gas-phase reaction SiCl2(SMe2) → SiCl2 + Me2S / ωB97M-V//PBE0-D3(BJ) (remark: not checked against measurements) / bond strength as the dissociation enthalpy at T = 298 K: 69.6 kJ mol⁻¹ / reaction free energy at 298 K and 1 bar: 24 kJ mol⁻¹ / reaction free energy at 500 K and 1 bar: -8 kJ mol⁻¹ / reaction free energy at 700 K and 1 bar: -39 kJ mol⁻¹
gaseous PdH2⁻, doublet, anion of: palladium dihydride / ωB97X-D3(BJ) / mode 1 harmonic frequency (4 modes sorted low to high): 663 cm⁻¹ / mode 2 harmonic frequency (4 modes sorted low to high): 663 cm⁻¹ / mode 3 harmonic frequency (4 modes sorted low to high): 1238 cm⁻¹ / mode 4 harmonic frequency (4 modes sorted low to high): 1621 cm⁻¹
aqueous cleavage of the Si-Si bond of Si(AsH2)(SiH3)(OH)-SiH3 (a cluster model of silicon with arsenic) by water, direct mechanism in pure water, no adduct, 3 extra explicit H2O / r2SCAN-D4/SMD//B3LYP-D4 (remark: this method missed its lab check) / free energy of the pre-reaction complex with respect to the isolated reactants at 25 °C: 9.7 kJ mol⁻¹ / ΔG(TS1) vs. separated reactants (Si-O forms, Si-Si breaks, H transfer, 25 °C): 105.9 kJ mol⁻¹ / ΔG(separated reactants → intermediate) at 25 °C, with the bond cleaved and a new substituent on the central atom: 84.5 kJ mol⁻¹ / Gibbs free energy of the product complex relative to the separated reactants at 25 °C: -71.4 kJ mol⁻¹
gas-phase reaction Hf(tBu)4 → HfH(tBu)3 + Me2C=CH2 / PBE0-D3(BJ) / imaginary frequency of the transition state (absolute value): 131 cm⁻¹ / C···H separation in the TS structure for the bond undergoing scission: 1.921 angstrom / Hf···C separation in the TS structure for the bond undergoing scission: 2.787 angstrom / Hf-H distance of the forming bond at the TS: 1.853 angstrom
Hf5Pd9P7 (No. 38), geometry optimized at the r²SCAN level, axis convention a < c < b / r2SCAN+SOC / ballistic-limit conductance per cross-sectional area, current crossing the (111) plane: 0.149 ×10¹⁵ S/m²
amorphous InGaZnO4, Ga atom (with a share of the trapped electrons; neighbours O at 1.90, 1.93 and 1.94 Å; nearest metal Zn at 2.49 Å; 3.8 Å from the defect) at an O vacancy (charge 0; the missing O was bonded to 2 Ga and 1 Zn; nearest metals Ga at 2.3 Å, Zn at 2.7 Å, Ga at 3.1 Å, Ga at 3.2 Å and Zn at 3.5 Å) / LAK on r2SCAN geometries (remark: such values missed their lab check; a learned potential made the glass; includes a lasting rearrangement of the glass) / ⁷¹Ga quadrupole coupling constant (C_Q): -25.4 MHz / asymmetry parameter of the nuclear quadrupole interaction: 0.22
gas-phase dissociative electron attachment e⁻ + AlCl(OSiMe3) → AlCl⁻ + OSiMe3 / B2GP-PLYP-D3(BJ)//ωB97X-D3(BJ) (remark: not checked against measurements) / thermochemical onset at 0 K: 3.71 eV
AuAl2 (No. 225), cleavage along the (110) plane, fluorite structure, cleaved between atomic layers 2.12 Å apart, both surfaces terminated by Au and Al / r2SCAN meta-GGA / decohesion energy without relaxation at a separation of 0.15 Å beyond the equilibrium interplanar spacing: 0.074 J/m^2 / decohesion energy without relaxation at a separation of 0.3 Å beyond the equilibrium interplanar spacing: 0.263 J/m^2 / decohesion energy without relaxation at a separation of 0.45 Å beyond the equilibrium interplanar spacing: 0.515 J/m^2 / decohesion energy without relaxation at a separation of 0.6 Å beyond the equilibrium interplanar spacing: 0.792 J/m^2 / decohesion energy without relaxation at a separation of 0.8 Å beyond the equilibrium interplanar spacing: 1.163 J/m^2 / decohesion energy without relaxation at a separation of 1.05 Å beyond the equilibrium interplanar spacing: 1.589 J/m^2
gaseous GeF4(SMe2) / PBE0-D3(BJ) / interatomic distance between the central germanium atom and the fluorine atom of the ligand: 1.721 angstrom / interatomic distance between the central germanium atom and the sulfur atom of the ligand: 2.535 angstrom / q(Ge) of the central atom, IAO: 1.85 e / atoms-in-molecules (AIM) charge of the central Ge atom: 2.64 e
N(CH3)4⁺-assisted Si–O cleavage by aqueous OH⁻ in the SiF3-OSiH3 model of SiO2, 3 additional explicit water molecules, 1 M preassociated etchant, alternative associative pathway, not the lowest path found / PBE0-D3(BJ)/SMD//B3LYP-D4 (remark: this method missed its lab check; rough, as a constrained structure stands in for a saddle) / activation free energy at 25 °C (largest rise from the reactants or any earlier minimum): 67.6 kJ mol⁻¹
dissociative electron attachment to gas-phase GeHFCl2 yielding H⁻ and GeFCl2 / ωB97M-V//ωB97X-D3(BJ) (remark: not checked against measurements) / thermochemical onset at 0 K: 2.61 eV
intermediate IM1 of aqueous-phase Si-N bond hydrolysis facilitated by H3PO4 in the Si3N4 model cluster Si(NH2)2F-N(SiH3)2, 3 further explicit waters, etchant at 1 mol/L, associative path; at this point: adduct / B3LYP-D4/C-PCM / Si–N distance to the leaving group: 1.736 angstrom / Si–O distance to the incoming group: 1.859 angstrom / bond angle between the newly attached and departing groups: 91 deg